Computed values

TaTi4C5 in R-3m, +3% uniaxial strain along [0001], other dimensions held by PET-MAD-S 1.6 (machine-learned potential) → energy relative to the unstrained cell 12.70 meV/atom, uniaxial stress, positive in tension 13.02 GPa
Ba2H3NO6 in P-62m, (0001) biaxial strain, ε = +2.4% by SevenNet-0 (machine-learned potential) → energy relative to the unstrained cell 4.702 meV/atom, mean in-plane stress, positive in tension 2.169 GPa
rocksalt ScN in Fm-3m, (001) biaxial strain, ε = -1.5% by DFT (PBEsol) → energy relative to the unstrained cell 8.322 meV/atom, mean in-plane stress, positive in tension -7.991 GPa
ordered AlP0.5As0.5 in R3m, (11-20) biaxial strain, ε = -1.2% by DFT (PBEsol) → energy relative to the unstrained cell 3.217 meV/atom, mean in-plane stress, positive in tension -1.952 GPa
TaWCo6 in P-6m2, under uniaxial strain of -1.2% in the [11-20] direction by PET-MAD-S 1.6 (machine-learned potential) → energy relative to the unstrained cell 1.984 meV/atom, uniaxial stress, positive in tension -4.687 GPa
BAs in P63/mmc, under uniaxial strain of +1.5% in the [11-20] direction by rev-vdW-DF2 → energy relative to the unstrained cell 3.785 meV/atom, uniaxial stress, positive in tension 4.421 GPa
HfZrO4 in Pc, +0.5% biaxial strain in the (010) plane by DFT (PBEsol) → energy relative to the unstrained cell 0.457 meV/atom, mean in-plane stress, positive in tension 1.267 GPa
ordered Cd0.5Zn0.5F2 in Cmmm, -3% [100] uniaxial strain, lateral dimensions fixed by AM05 → energy relative to the unstrained cell 7.583 meV/atom, uniaxial stress, positive in tension -6.289 GPa
Ba2ZrPbO6 in Fm-3m, -1% biaxial strain in the (111) plane by MACE-MPA-0 (machine-learned potential) → energy relative to the unstrained cell 2.282 meV/atom, mean in-plane stress, positive in tension -2.322 GPa
Cd2Hg2SeTe3 in Cm, [100], [010] shear strain component = +1.12% by Stillinger-Weber (force field) → energy relative to the unstrained cell 0.227 meV/atom, shear stress 0.201 GPa
K4Na4SiGe3As8 in C2, (001) biaxial strain, ε = -3.6% by PET-OMat-S (machine-learned potential) → energy relative to the unstrained cell 8.271 meV/atom, mean in-plane stress, positive in tension -1.342 GPa
NiAl2 in P21/m, [100], [010] shear strain component = +3.38% by EAM (force field) → energy relative to the unstrained cell 2.909 meV/atom, shear stress 2.051 GPa
Li6SbBi in R-3m, +1% biaxial strain in the (0001) plane by PET-OMAD-S+D3(BJ) (machine-learned potential) → energy relative to the unstrained cell 1.060 meV/atom, mean in-plane stress, positive in tension 1.008 GPa
PdNi3Ge4 in Pm, +2% uniaxial strain along [010] by SevenNet-0 (machine-learned potential) → energy relative to the unstrained cell 0.516 meV/atom, uniaxial stress, positive in tension 0.619 GPa
WS2 in P63/mmc, under uniaxial strain of +2% in the [11-20] direction by r2SCAN+D3(BJ) → energy relative to the unstrained cell 5.147 meV/atom, uniaxial stress, positive in tension 4.495 GPa
Ba2Hf2P3Cl3 in P-6m2, -3% biaxial strain in the (0001) plane by PET-OMAD-S (machine-learned potential) → energy relative to the unstrained cell 9.584 meV/atom, mean in-plane stress, positive in tension -2.357 GPa